Si dangling bond (backed by three O) with added OH near the interface of SiO2 on Si(001) (model 2), 2.6 Å into the amorphous SiO2 from interface 1 / DFT (r2SCAN) (remark: one site in one model; the site was built around H, so may be tight; a lower structure may be missing; its depth differs with its charge; not checked against measurements) / passivation ΔE referenced to molecular O2 and H2, midgap Fermi level of Si, negative if exothermic: -5.55 eV / energy change on passivation by H2O, giving off 1/2 H2, with the Fermi level at the centre of the silicon band gap (negative if energy is released): -3.06 eV
a Ge dangling bond (backed by two Ge and one O) with added OH near the interface of Al2O3 on Ge(001), 0.2 Å into the Ge from interface 2, the lower (001) face of Ge against Al2O3 / DFT (r2SCAN) (remark: one site in one model; the site was built around H, so may be tight; a lower structure may be missing; the passivant also bonds to other atoms; not checked against measurements) / passivation ΔE referenced to molecular O2 and H2, midgap Fermi level of Ge, negative if exothermic: -2.81 eV / energy change on passivation by H2O, giving off 1/2 H2, with the Fermi level at the centre of the germanium band gap (negative if energy is released): -0.33 eV
Si dangling bond (backed by three O) with added OH near the interface of SiO2 on Si0.5Ge0.5(001) strained to Si, 3.2 Å into the amorphous SiO2 from interface 2 / HISS (remark: one site in one model; the site was built around H, so may be tight; a lower structure may be missing; not checked against measurements) / ΔE of passivation with O2 and H2 molecular references at EF = E_midgap(Si0.5Ge0.5), negative = exothermic: -5.76 eV / energy of passivation by H2O with release of 1/2 H2 (exothermic if negative), Fermi level at mid-gap of Si0.5Ge0.5: -3.00 eV
nitrogen vacancy with added OH near the interface of Si3N4 on silicon(001), 0.1 Å into the Si from interface 1 / hybrid DFT (HSE06) (remark: one site in one model; the passivant doesn't stay bonded at the defect; not checked against measurements) / passivation ΔE referenced to molecular O2 and H2, midgap Fermi level of Si, negative if exothermic: -6.30 eV / energy change on passivation by H2O, giving off 1/2 H2, with the Fermi level at the centre of the silicon band gap (negative if energy is released): -3.68 eV